Calculated properties

According to r2SCAN, the (001) facet of YMn2Si2 in I4/mmm (Si-terminated, with 2 Mn beneath) has a work function of 4.6 eV. At the r2SCAN with HSE06 band edges level, the point defect Cl_O in LaAlO3 in Cmcm (site 8f at 0 0.31 0.09) (remark: further charges may be stable) shows a unpaired electrons (charge +1) of 0.00 and a unpaired electrons (charge 0) of 1. According to r2SCAN with HSE06 band edges, the point defect B_i in tetragonal ZrO2 (remark: further charges may be stable) has a transition level below conduction band (+3/+1) of 0.70 eV. According to r2SCAN+rVV10 with HSE06 band edges, Se on Hg's site in HgCd2Se3 in Cc (remark: further charges may be stable) has a transition level above valence band (+2/+1) of 0.12 eV, a transition level below conduction band (+2/+1) of 0.81 eV, a transition level above valence band (+1/0) of 0.34 eV and a transition level below conduction band (+1/0) of 0.59 eV. According to r2SCAN with HSE06 band edges, the point defect N_Al in Al3O3N in R-3m (site 6c at 0 0 0.37, in the growth that favours it most) (remark: further charges may be stable) has a formation energy with Fermi level in mid gap of 7.05 eV. At the HSE06 level, the point defect C_P in WZ InP shows a transition level above valence band (0/-1) of 0.06 eV and a transition level below conduction band (0/-1) of 1.42 eV. In experiments on InP (F-43m), the defect level above the valence band is 0.041 eV (for C, acceptor) and the defect level above the valence band is 43 meV (for C, acceptor, photoluminescence). At the r2SCAN+rVV10 with HSE06 band edges level, the point defect Ni_Cu in stannite Cu2CdSiTe4 in I-42m shows a transition level above valence band (+1/0) of 0.37 eV, a transition level below conduction band (+1/0) of 0.93 eV, a transition level above valence band (0/-1) of 0.98 eV and a transition level below conduction band (0/-1) of 0.31 eV. According to r2SCAN, the (11-20) facet of Ti6SiAs2 in P-62m (Ti-terminated, with 2 Ti beneath) has a work function of 3.8 eV.